We ran RPBE + defect scattering theory on one excess Cl atom in rhodium silicide (RhSi) [Pnma] (occupying a Si site after displacing its Si atom) (remark: not checked against measurements; only the initial slope, as a whole at.% may add far less; less reliable, as a host atom has left its site; may depend on the cell's size) and found that its average residual resistivity per at.% over crystal directions, dilute limit is 254 μΩ cm per at.%.
We ran r2SCAN ΔSCF on r2SCAN+rVV10 geometries on a C atom (in C2H6Al; bonded to 3 H and Al) of the adsorbed product of the step AlHMe2 → AlMe2* + H* on bare Ir(111) (coverage 0.98 per nm²) (remark: its lab check passed, but had no case like this; the product may have lower forms) and found that its C 1s binding energy (referenced to the Fermi level, calibrated to one measured line) is 283.23 eV.
When vacancy-assisted bismuth migration in pentatitanium trisilicide (Ti<sub>5</sub>Si<sub>3</sub>) [P6<sub>3</sub>/mcm] (at a Ti lattice site with a paired Ti vacancy, rich limits bounded by the pure elements or by spontaneously forming vacancies, no competing compounds included) is calculated with RPBE on r2SCAN geometries (remark: the same calculation in r2SCAN missed its lab check; diffusion in real samples may be far faster), the Ti-rich activation energy for diffusion via equilibrium vacancies is 4.57 eV and the Si-rich activation energy for diffusion via equilibrium vacancies is 3.37 eV.
When the recoil ejection of H from the surface of initially clean W(110) surface with H at a coverage of 21.2 × 10¹⁴ cm⁻² (PKA: outermost H with 2 H–W bonds to the surface, E<sub>PKA</sub> = 2.985 eV, direction: outward normal, cell: 0.85 nm², temperature: 0 K, one trajectory) is calculated with r2SCAN molecular dynamics, the restoring force F acting on the recoiling H atom at 2.34 fs is 2.06 eV/Å, the restoring force F acting on the recoiling H atom at 5.26 fs is 2.00 eV/Å, the restoring force F acting on the recoiling H atom at 9.69 fs is 0.78 eV/Å, the restoring force F acting on the recoiling H atom at 16.59 fs is 0.23 eV/Å and the restoring force F acting on the recoiling H atom at 24.11 fs is 0.08 eV/Å.
We ran LAK on r2SCAN geometries on a Zn atom (bonded to 4 O; 2.50 Å from the defect) at interstitial H (charge -1; as a hydroxyl; nearest metals Zn at 2.4 Å, Zn at 2.5 Å, Ga at 2.6 Å, Ga at 2.8 Å and Zn at 3.0 Å) in a-GaZnO (Ga:Zn = 1:1) (remark: such values missed their lab check; a learned potential made the glass; metals trap two of the electrons; includes a lasting rearrangement of the glass) and found that its ⁶⁷Zn quadrupolar coupling constant C_Q is 34.3 MHz.
When the band of the rock of CH3 bonded to N (mixed with the antisymmetric N-C stretch of CH3 bonded to N; the 2nd highest in wavenumber of 3 such; 2 modes per cell) at the reacting site after the step N-H* + HfCp(NMe2)3 → N-Hf(C5H5)(NMe2)2* + HNMe2 on NH<sub>2</sub>/NH-terminated β-Si<sub>3</sub>N<sub>4</sub>(0001) (6.0 NH<sub>2</sub> nm⁻², 6.0 NH nm⁻²) (cell area 1.5 nm²) is calculated with r2SCAN+rVV10 (remark: the product may have lower forms), the weight of the assigned motion in the band is 78 %.
We ran r2SCAN on an O atom (bonded to 2 In and 1 Ga; 2.91 Å from the defect) at interstitial H (charge -1; as H on metal; nearest metals In at 1.8 Å, In at 2.0 Å, Ga at 2.4 Å, Ga at 3.3 Å and Ga at 3.6 Å) in a-InGaO (In:Ga = 2:1) (remark: not checked against measurements; a learned potential made the glass; usually not the lowest form at this charge; without the cell's charged background, about 0.2 eV higher per unit of positive charge; with the core hole its sign may differ) and found that its O 1s BE shift (initial state only) vs. mean O BE of the defect-free film is -0.59 eV and its O 1s binding energy shift in the initial-state approximation, relative to the same atom without the defect is 0.12 eV.
When a Zn atom (bonded to 4 O; 3.80 Å from the defect) at an O vacancy (charge +2; the missing O was bonded to 2 In and 1 Zn; nearest metals In at 1.7 Å, In at 2.4 Å, Zn at 2.8 Å, Ga at 3.1 Å and Zn at 3.5 Å) in amorphous In-Ga-Zn-O (In:Ga:Zn = 2:1:2) is calculated with r2SCAN (remark: not checked against measurements; a learned potential made the glass; without the cell's charged background, about 0.2 eV higher per unit of positive charge; with the core hole its sign may differ), the Zn 1s BE shift (initial state only) vs. mean Zn BE of the defect-free film is 0.11 eV and the Zn 1s binding energy shift in the initial-state approximation, relative to the same atom without the defect is 0.00 eV.
When P on Si's site next to a vacancy of Si in 4H-SiC [P63mc] (on the hexagonal site of Si and the quasi-cubic site of Si, net spin 2 μB at charge -1 and 1 μB at charge -2) is calculated with HSE06, the mass-weighted structural difference ΔQ = (Σ m<sub>i</sub> ΔR_i²)^½ between charge states -1 and -2 is 0.69 amu^½ Å and the maximum displacement of any atom between the q = -1 and q = -2 geometries is 0.06 Å.
When the reaction Ga-O + H2 → Ga-H + H-O of one molecule with one Ga-O bond in amorphous Ga2O3 (at one 1.92 Å bond picked as typical, with the attacked Ga bonded to 5 O, and the leaving O to 3 Ga at angles of 113° and 115° to the bond) is calculated with r2SCAN+rVV10 (remark: a learned potential made the glass; reducing the cations instead may be far more favourable; a higher saddle may lie on the way), the computed E<sub>g</sub>(Γ) at the transition state is 2.41 eV.
We ran r2SCAN+rVV10 on the ligand transfer O* + COCl2 → O-COCl* + Cl*, which hands Cl to a top Hf atom (originally bonded to 6 O) on bare m-HfO<sub>2</sub>(-111) surface (1.31 nm² surface cell) and found that its zero-point correction to the adsorption energy before reaction is 0.03 eV and its zero-point correction to ΔE<sub>r</sub>, infinitely separated reactants to product is 0.08 eV.
We ran HSE06 on O vacancy decorated with 2 H atoms near the amorphous Al<sub>2</sub>O<sub>3</sub>/amorphous SiO<sub>2</sub> interface (d<sub>int</sub> = 2.6 Å (in a-Al<sub>2</sub>O<sub>3</sub>, from interface #1)) (remark: one site in one model; a nearby site is lower; a lower state of another sort isn't counted; a lower structure may be missing; the passivant doesn't stay bonded at the defect; an unsure charge correction; not checked against measurements) and found that its total detachment energy of 2 H to free atoms, Fermi level at the valence band edge of amorphous Al<sub>2</sub>O<sub>3</sub> is 9.24 eV.
When SiH<sub>3</sub> on the Ni-terminated (100) surface of δ-Ni<sub>2</sub>Si (axes b < a < c) bearing 2.9 PF<sub>3</sub> species per nm² (surface cell area 1.05 nm²) is calculated with RPBE//rev-vdW-DF2 (remark: the same calculation in rev-vdW-DF2 missed its lab check on clean surfaces; the layer rearranges into a higher form than its reference, and a lower one may exist), the E<sub>f</sub> (vs. SiH<sub>4</sub>(g), H<sub>2</sub>(g)) is -0.90 eV and the ΔΔE_ads vs. clean surface (positive = weaker binding) is 0.40 eV.
We ran r2SCAN+rVV10 on a single H adatom on clean NiAl(110) and found that its adatom–Ni bond length (shortest) at the most stable site is 1.68 Å, its adsorption height at the most stable site, measured from the clean surface's topmost atom is 0.79 Å, its Bader charge at the preferred adsorption site is -0.45 e and its absolute value of the Hirshfeld-projected spin moment on the adatom, most stable site is 0.00 Bohr magnetons.
When the gas-phase ion-pair formation e⁻ + Hdmamp → (CH3)2NCHC(CH3)2OH⁺ + H⁻ + e⁻ (parent molecule: 1-dimethylamino-2-methyl-2-propanol) is calculated with CCSD(T)//ωB97X-D3(BJ) (remark: not checked against measurements), the thermochemical reaction threshold ΔE(0 K) is 8.35 eV.
We ran LDA on germanium-doped, cation-deficient ZnO, hexagonal BN-like polymorph with planarity enforced, 4.17% dopant and 4.17% compensating vacancies on cation sites (zero stress, one Zn<sub>44</sub>Ge<sub>2</sub>O<sub>48</sub> special quasirandom structure (SQS)) (remark: not checked against measurements) and found that its energy above the wurtzite phase is 90.0 meV per formula unit.